Simulation summary

According to DFT (r2SCAN), intermetallic MgWPt6 in No. 123 has a D(EF) of 0.50 per eV per atom.
According to DFT (r2SCAN), intermetallic Sc11Ag4Zn9 in No. 65 has a D(EF) of 0.72 per eV per atom.
At the DFT (r2SCAN) level, Ca2Cu7Ga3 in P2/m shows a D(EF) of 0.43 per eV per atom.
At the DFT (r2SCAN) level, intermetallic NiAu5Ga4 in No. 12 shows a D(EF) of 0.35 per eV per atom.